First-principles data

crystal	case	method	remark	result
elementary step cyclo[C(CH3)(SiI)CHCHCHCH]* → cyclo[C(CH3)(Si)CHCHCHCH]* + I* over Si-terminated PtSi(011) (lattice parameters b < a < c)	-	rev-vdW-DF2	the saddle has no imaginary mode on a rigid slab	Si-I distance in the transition state (breaking bond) 2.87 Å; net Bader charge on the adsorbate in the transition state -0.64 e; zero-point correction to the forward barrier -0.01 eV
monolayer GaS on a polar monolayer of CuInP2S6	√3×√3 on 1×1 cells, rotated by 30°, the polar layer strained to fit, the polar layer's dipole towards GaS, which lies on its side with the Cu	optB86b-vdW	not checked against measurements	valence band maximum relative to the vacuum above -6.043 eV; conduction band minimum relative to the vacuum above -4.509 eV
defect complex V_O + 2 H near the heterointerface of an amorphous HfO2 film on amorphous In2O3	0.6 Å deep in a-In2O3, measured from interface 1	HISS	one site in one model; one charge is only metastable; the glass itself may hold the carrier; the passivant doesn't stay bonded at the defect; includes a wider rearrangement of the stack; the same calculation in HSE06 missed its lab check	transition level above valence band of amorphous In2O3 (+4/+2) 3.82 eV
stack of α-In2Se3-type In2S3 (fourfold side down), α-In2Se3-type In2S3 (fourfold side up) and α-In2Se3-type In2S3 (fourfold side up) (bottom to top) in AbBcA BaCcB CbAaC stacking	site letters run upward through the stack, cations lowercase and anions uppercase	DFT (LDA)	not checked against measurements; rough, as the gap is nearly or fully closed	electrostatic potential step (vacuum above minus below) 1118.4 mV; out-of-plane 2D polarization (positive upward) 9.903 pC/m